Computed values

r2SCAN on HSE06 geometries run on monoclinic ZrO2, F substitutional on O paired with a La substitutional on Zr, charge +1, spin 1/2, on the O site with 3 Zr at a mean 2.09 Å, about C1 symmetry, nucleus: Zr with 7 O at 2.03 to 2.32 Å, 3.95 Å from the atom with the most spin (remark: a lower, rearranged state exists; the isotropic part lacks core polarization; in a test radical the isotropic part was over 25% off the all-electron value) finished: axial ⁹¹Zr hyperfine coupling b (A∥ = a + 2b) = -4.00 MHz
DD-PBE0 on HSE06 geometries run on HfZrO4 (Pc), F on O's site next to Y on Zr's site, polar orthorhombic phase, Hf and Zr in alternate (001) planes, charge -1, spin 1/2, on the O site with 1 Hf and 2 Zr at a mean 2.11 Å, about C1 symmetry, nucleus: Zr with 7 O at 2.07 to 2.22 Å, 3.33 Å from the atom with the most spin (remark: hardly checked against measurements for such a metal; this charge is never the stable one; the orbital term is left out, and may be large; the isotropic part lacks core polarization) finished: axial ⁹¹Zr hyperfine coupling b (A∥ = a + 2b) = -3.22 MHz